Computed values

Ta₉IrSb₂ (P4₂/mmc, no. 131) by r2SCAN+rVV10 → shear modulus 98 GPa, Young's modulus 255 GPa
Pt₆InSn (P4/mmm, no. 123) by PBEsol → shear modulus 77 GPa, Young's modulus 209 GPa